The etch step (*O)2SiF2 + HF(g) → (*O)SiF3 + *OH (HF breaking the Si-O back bond) on amorphous SiO2 with a surface F coverage of 4.1 nm⁻² (cleavage of the 1.61 Å bond of the Si initially coordinated by F at 1.56 and 1.58 Å and O at 1.60 and 1.61 Å, cell area 1.45 nm²) was studied in rev-vdW-DF2//r²SCAN+rVV10 (remark: not checked against measurements; one patch of a glass that a learned potential made; one site of one small amorphous model; the surface is metastable, as it has a lower form), where its adsorption energy before reaction (negative if bound) equals -0.23 eV and its reaction energy (from the separated reactants to the product) equals -0.31 eV.
Within ωB97M-V//r²SCAN+rVV10 with a CCSD(T) cluster correction, the reaction BCl3(g) + H* → BCl2* + HCl(g) (exchange with a surface group; the two bonds swap partners) at a surface Si atom that is rebonded to a step on Si(001)-(2×1):H with rebonded SB steps (4.73 nm² surface cell) (remark: not checked against measurements) is found to have an adsorption energy before reaction (negative if bound) of -0.36 eV, a reaction energy (from the separated reactants to the separated products) of 0.61 eV, a reaction energy (from the separated reactants to the adsorbed products, before desorption) of 0.35 eV and a desorption energy of the gaseous product of 0.26 eV.
Within r²SCAN+rVV10, the etch step *Hf + *OH + HCl(g) → *Hf-Cl + H2O(g) (HCl turning OH into H2O) on hydroxylated m-HfO2 (001) surface, bridging OH density 7.6 nm⁻² (1.06 nm² surface cell) (remark: not checked against measurements) is found to have an adsorption energy before reaction (negative if bound) of -0.40 eV and a reaction energy (from the separated reactants to the separated products) of 0.08 eV.
Within rev-vdW-DF2//r²SCAN+rVV10, the reaction S-H* + HfCl4 → S-HfCl3* + HCl (first ligand exchange) on Ge(100)-(2×1), with one SH and one H on each dimer, and every SH on the same side of the row (1.28 nm² cell) (remark: not checked against measurements) is found to have an adsorption energy before reaction (negative if bound) of -0.76 eV, a reaction energy (from the separated reactants to the separated products) of 0.18 eV, a reaction energy (from the separated reactants to the separated products, at the best site found) of 0.15 eV, a reaction energy (from the separated reactants to the adsorbed products, before desorption) of -0.01 eV and a desorption energy of the gaseous product of 0.19 eV.
Within r²SCAN+rVV10, the etch step (*Ge)2GeCl2 + Cl2(g) → (*Ge)GeCl3 + *GeCl (Cl2 breaking the Ge-Ge back bond; once the site has reacted with 1 Cl2) on Si0.5Ge0.5(100)-(2×1), with one Cl on each dimer atom (at a site where one Ge atom starts bonded to Cl at 2.14, Cl at 2.25, Ge at 2.43, Ge at 2.53 Å, 1.22 nm² cell) (remark: not checked against measurements; includes the strain of a crowded layer; one random arrangement of the alloy) is found to have an adsorption energy before reaction (negative if bound) of -0.16 eV and a reaction energy (from the separated reactants to the product) of -2.40 eV.
The reaction SiCl2(g) + H* → SiHCl2* (insertion in a surface bond) at a surface Si atom on H-covered 4H-SiC(11-20) (1.07 nm² cell) was studied in RPBE//r²SCAN+rVV10 (remark: not checked against measurements), where its adsorption energy before reaction (negative if bound) equals 0.06 eV and its reaction energy (from the separated reactants to the product) equals -0.70 eV.
The reaction H2(g) + Cl* → H* + HCl(g) (exchange with a surface group; the molecule's H atom bonds to the surface group's Cl atom, and the rest of the molecule stays on the surface) at a surface Ga atom at the trench's edge on otherwise clean GaAs(001)-β2(2×4) surface (neighbouring As capped by H, 2.55 nm² simulation cell) was studied in rev-vdW-DF2//r²SCAN+rVV10 (remark: not checked against measurements), where its adsorption energy before reaction (negative if bound) equals -0.08 eV, its reaction energy (from the separated reactants to the separated products) equals 1.11 eV, its reaction energy (from the separated reactants to the adsorbed products, before desorption) equals 0.63 eV and its desorption energy of the gaseous product equals 0.47 eV.
Within HSE06-D3(BJ)//r²SCAN+rVV10, the reaction SiH3CH3(g) → SiH2CH3* + H* (dissociative adsorption; SiH2CH3 goes to the Ga atom and H to the Ge atom) at the two atoms of one dimer (bare Ge and bare Ga) on clean Ge(001)-(2×1) (2.56 nm² surface cell) (remark: not checked against measurements) is found to have an adsorption energy before reaction (negative if bound) of -0.59 eV and a reaction energy (from the separated reactants to the product, at the best site found) of -1.15 eV.